Compound & System & Functional & Remark & Result \\
\hline
Sc diffusion along the (10-11)[1-210] symmetric tilt grain boundary in hcp Ru & - & RPBE & the same calculation in r2SCAN missed its lab check & activation energy including any defect formation (along [1-210]) 3.39 eV; activation energy including any defect formation (along [10-1-2]) 4.18 eV; activation energy in the easiest direction minus the bulk's -1.07 eV; activation energy in the easiest direction minus the bulk's, plus the segregation energy -1.53 eV \\
sulfur grain-boundary diffusion along the CSL Σ5 (210)[001] symmetric tilt boundary in face-centred cubic iridium & - & RPBE & the same calculation in r2SCAN missed its lab check & activation energy including any defect formation (along [001]) 1.56 eV; activation energy including any defect formation (along [1-20]) 1.84 eV; activation energy in the easiest direction minus the bulk's -1.06 eV; activation energy in the easiest direction minus the bulk's, plus the segregation energy -2.84 eV \\
N diffusion along the Σ5 (310)[001] symmetric tilt grain boundary in fcc Rh & - & DFT (PBEsol) & the same calculation in r2SCAN missed its lab check & activation energy including any defect formation (along [001]) 0.55 eV; activation energy including any defect formation (along [1-30]) 1.00 eV; activation energy in the easiest direction minus the bulk's -0.84 eV; activation energy in the easiest direction minus the bulk's, plus the segregation energy -2.15 eV \\
P diffusion along the coincidence interface of Cu(111) with Si-terminated 3C-SiC(111) & matched at 13:9 surface cells, rotated by 13.9°, SiC strained by -1.4% and -1.4% & DFT (r2SCAN) & this method missed its lab check; an idealized interface & activation energy including any defect formation (along [-101]) 2.26 eV; activation energy including any defect formation (along [1-21]) 2.26 eV \\
bismuth diffusion along the CSL heterointerface of Cu(111) and Ru(0001) & matched at 13:12 surface cells, rotated by 16.1°, Ru strained by -2.7% and -2.7% & RPBE & the same calculation in r2SCAN missed its lab check; an idealized interface & activation energy including any defect formation (along [-101]) 1.26 eV; activation energy including any defect formation (along [1-21]) 1.26 eV; activation energy in the easiest direction minus the bulk's 0.00 eV; activation energy in the easiest direction minus the bulk's, plus the segregation energy -0.57 eV \\
fluorine diffusion along the Σ=13 (510)[001] symmetric tilt boundary of body-centred cubic Mo & - & DFT (r2SCAN) & this method missed its lab check & activation energy including any defect formation (along [001]) 0.51 eV; activation energy including any defect formation (along [1-50]) 2.97 eV; activation energy in the easiest direction minus the bulk's -0.06 eV; activation energy in the easiest direction minus the bulk's, plus the segregation energy -3.01 eV \\
Mn diffusion along the Σ9 (114)[1$\bar{1}$0] STGB in fcc Cu & - & RPBE & the same calculation in r2SCAN missed its lab check & activation energy including any defect formation (along [1-10]) 1.38 eV; activation energy including any defect formation (along [22-1]) 1.57 eV \\